cubic TiIrZnGa (F-43m), (110) surface, 10.8-Å-thick slab by HSE06 => work function 4.56 eV
tetragonal YZr4Ru5 (P4/mmm), (110) surface, 9.2-Å-thick slab by BEEF-vdW => calculated band-gap energy 0.00 eV
monoclinic Ca3Mg4Ge4 (C2/m), Vac_Ca (q = 0) (13-fold site), 33-atom host supercell, chemical potentials taken from the elemental phases by HSE06 (remark: doubtful: it includes the strain energy of another functional's geometry) => formation enthalpy 2.06 eV
rhombohedral AgAl7 (R-3m), In_Al (site 1 of 4), 1 of 28 replaced by vdW-DF2 (remark: doubtful: it includes the strain energy of another functional's geometry) => ΔE_sub 1.21 eV
tetragonal MoIr2 (I4_1/amd), (001) surface, 17.3-Å-thick slab by r2SCAN+SOC (remark: doubtful: it includes the strain energy of another functional's geometry) => specific surface energy 3.45 J/m²
monoclinic Pt8Sb (C2/m) by r2SCAN => DOS near EF (about ±0.4 eV) 0.914 states/eV per atom
monoclinic BaSbAs (P2_1/m) by PET-MAD-S 1.6 (machine-learned potential) => formation energy from the elements -0.96 eV per atom
tetragonal Ti4Nb4Ir (I4/mmm) by r2SCAN => DOS near EF (about ±0.2 eV) 1.369 states/eV per atom
trigonal Ti3TaGa2C2 (P3m1), Cl_C (next to 6 Ti), 1 of 8 replaced by r2SCAN => DOS near EF (about ±0.4 eV) 0.369 states/eV per atom
Y8InSn5 (I-4) by LDA => DOS near EF (about ±0.4 eV) 0.618 states/eV per atom
monoclinic Rb2CaZn2Se3S (Cm) by r2SCAN+D4 (remark: doubtful) => harmonic average of the effective mass of holes over crystal directions 0.801 mₑ
hexagonal Na3Ca3AlSb4 (P6_3mc), Vac_Na (q = 0), 44-atom host supercell by PBEsol (remark: doubtful) => cell spin magnetic moment 0.455 Bohr magnetons, largest local spin magnetic moment μ_spin 0.021 Bohr magnetons